| Formula | Symmetry | Method | Result |
|---|---|---|---|
| Cs1 O4 Sb2 Tl1 | P1̄ | r²SCAN+rVV10 | ρ 6.15 g/cc; cohesive energy per atom 3.93 eV per atom |
| ScIr2 | I-42d | r2SCAN | ρ 14.36 g/cc; cohesive energy per atom 6.91 eV per atom; total DOS at the Fermi energy 0.539 per eV per atom |